formula; symmetry; case; functional; relative change in the (110) interplanar spacing [%]
InGaN2; P-4m2; +1% biaxial strain in the (110) plane; DFT (PBEsol); -1.243
bct indium metal; -; +0.5% isotropic strain within the (110) plane; DFT (PBEsol); -0.544
Al2BAs3; I-4m2; -1.5% isotropic strain within the (110) plane; DFT (PBEsol); 1.445
AlBN2; P-4m2; -2% isotropic strain within the (110) plane; DFT (PBEsol); 1.810
OsO2; P42/mnm; -1.5% biaxial strain in the (110) plane; DFT (PBEsol); 0.775
gamma-TiCu; P4/nmm; -2.4% isotropic strain within the (110) plane; DFT (PBEsol); 1.693
MoSi2-type OsAl2; -; +0.5% isotropic strain within the (110) plane; DFT (PBEsol); -0.244
TiSiC2; P-4m2; +2% biaxial strain in the (110) plane; DFT (PBEsol); -3.012